Calculated properties

According to PBE, BaCdPt [Pnma] has a formation enthalpy of -0.64 eV per atom. According to r2SCAN, LiInMo2O8 [C2/c] has a formation enthalpy of -2.12 eV per atom. According to r2SCAN, CuAu-ordered copper aluminium disulphide has a formation enthalpy of -0.96 eV per atom. At the r2SCAN level, Li3VO4 [Pmn21] shows a formation enthalpy of -2.55 eV per atom. At the PBEsol level, AgBa [Pnma] shows a formation enthalpy of -0.24 eV per atom. According to r2SCAN+rVV10, Pd2Pt7Te8 [R3m] has a formation enthalpy of -0.35 eV per atom. According to LDA, BaCsInTe₃ [P2₁/m] has a formation enthalpy of -0.98 eV per atom. According to r2SCAN, AgReO4 [I41/a] has a formation enthalpy of -1.41 eV per atom. In experiments on AgReO4 (I41/a), the formation enthalpy is -176 kcal/mol (298 K). According to r2SCAN+rVV10, KSiHS [Pnma] has a formation enthalpy of -0.76 eV per atom. According to PBE, CsIrSn [P4/nmm] has a formation enthalpy of -0.09 eV per atom. At the r2SCAN+rVV10 level, Br₃InMg [Pnma] shows a formation enthalpy of -1.32 eV per atom. According to r2SCAN+rVV10, perovskite calcium hafnium oxide has a formation enthalpy of -3.71 eV per atom. In experiments on it, the formation enthalpy is -433 kcal/mol (298 K).